Computed values

compound; symmetry; measured; theory; result
Sc₄GeTe₄; C2/m; -; r2SCAN meta-GGA; "calculated density 5.21 g cm⁻³; energy above the convex hull of competing phases 4 meV per atom; crystal binding energy relative to isolated atoms 4.56 eV/atom; DOS at the Fermi level 0.07 per eV per atom"
Nb2Te2S; P21/m; -; r2SCAN meta-GGA; "calculated density 6.80 g cm⁻³; energy above the convex hull of competing phases 37 meV per atom; crystal binding energy relative to isolated atoms 4.85 eV/atom; DOS at the Fermi level 0.37 per eV per atom"
Ba₃Ga₃TaSi₂O₁₄; P321; -; r2SCAN meta-GGA; "calculated density 5.48 g cm⁻³; energy above the convex hull of competing phases -23 meV per atom; crystal binding energy relative to isolated atoms 6.03 eV/atom"
Cu₄Zn₃Ga; P4/mmm; -; r2SCAN meta-GGA; "calculated density 8.58 g cm⁻³; energy above the convex hull of competing phases 20 meV per atom; crystal binding energy relative to isolated atoms 2.96 eV/atom; DOS at the Fermi level 0.22 per eV per atom"
CoPt₈; I4/mmm; -; r2SCAN meta-GGA; "calculated density 20.00 g cm⁻³; energy above the convex hull of competing phases -7 meV per atom; crystal binding energy relative to isolated atoms 5.65 eV/atom; DOS at the Fermi level 1.05 per eV per atom"
LiV₄O₁₀; Pm; -; r2SCAN+U; "calculated density 3.32 g cm⁻³; energy above the convex hull of competing phases 34 meV per atom"
Y₃Te₂S₂; C2/m; -; r2SCAN+rVV10; "calculated density 5.04 g cm⁻³; energy above the convex hull of competing phases 32 meV per atom; crystal binding energy relative to isolated atoms 5.48 eV/atom; DOS at the Fermi level 0.26 per eV per atom"
Ta₂Fe₃Ga; P6₃/mmc; -; r2SCAN meta-GGA; "calculated density 12.14 g cm⁻³; energy above the convex hull of competing phases -37 meV per atom; crystal binding energy relative to isolated atoms 5.67 eV/atom; DOS at the Fermi level 0.69 per eV per atom"
Cd₃ZnSe₄; P4̄3m; -; r2SCAN+rVV10; "calculated density 5.57 g cm⁻³; energy above the convex hull of competing phases 9 meV per atom; crystal binding energy relative to isolated atoms 2.80 eV/atom"
ZnIn2SnP4; I-4; -; r2SCAN meta-GGA; "calculated density 4.63 g cm⁻³; energy above the convex hull of competing phases 3 meV per atom; crystal binding energy relative to isolated atoms 3.21 eV/atom"
Ag2GeTe3; Cc; -; r2SCAN meta-GGA; "calculated density 5.94 g cm⁻³; crystal binding energy relative to isolated atoms 2.83 eV/atom"
ilmenite-type MgGeO3; R-3; density = 4.97 g/cm³ (ilmenite); r2SCAN meta-GGA; "calculated density 4.96 g cm⁻³; energy above the convex hull of competing phases 9 meV per atom; crystal binding energy relative to isolated atoms 5.16 eV/atom"